Computed values

Q: What does hybrid DFT (HSE06) give for a Si dangling bond (backed by three C) with added O near the interface of nitrided SiO2 on the polar faces of 4H-SiC (0.7 Å into the 4H-SiC from interface 1, the Si face, (0001), of 4H-SiC against nitrided SiO2) (remark: one site in one model; this method missed its lab check)?
A: The a_iso (17O, atom with the most spin, q = 0) is -36.2 MHz.